Computed values

r2SCAN gives SbSiTe3 (space group R-3) a crystal density of 5.18 g/cm³, an energy above the convex hull of competing phases of -22 meV per atom and a cohesion energy of 2.95 eV per atom.